Calculated properties

DFT (r2SCAN) run on Ga-Zn-O in the amorphous phase (Ga:Zn at. ratio 2:1), Ga atom (bonded to 4 O at 1.83 to 1.93 Å), sample 7, generated by quenching, no defect introduced (remark: such values missed their lab check; a learned potential made the glass; the sign means little, as η is near 1) finished: quadrupole coupling C_Q of ⁷¹Ga = 18.8 MHz, field-gradient asymmetry η = 0.93
r2SCAN+rVV10 run on α-cristobalite SiO2(101) with 4.9 × 10¹⁴ Si-H cm⁻², etch step (*O)3SiH + HF(g) + H2O(g) → (*O)2SiHF + *OH + H2O(g) (HF breaking the Si-O back bond, with H2O as the proton's relay), periodic slab with a lateral area of 1.63 nm² (remark: not checked against measurements; a better way to the gas may need less) finished: desorption energy of the gaseous product = 0.55 eV